{"compound": "Cs3Al11O18", "space_group": "P-3m1", "method": "DFT-HSE06", "theoretical band-gap energy [eV]": 5.48}
{"compound": "Ba₂AgP₂O₈", "space_group": "C2/m, monoclinic", "method": "DFT-r2SCAN", "theoretical band-gap energy [eV]": 0.82}
{"compound": "Al₂CuPN₄(110) slab", "space_group": "Pmn2₁, orthorhombic", "method": "DFT-r2SCAN", "IP [eV]": 4.71}
{"compound": "SnNa₂Cs₂Si₁₁As₁₀P₂", "space_group": "Pm, monoclinic", "method": "DFT-r2SCAN", "heat of formation [eV/atom]": -0.30}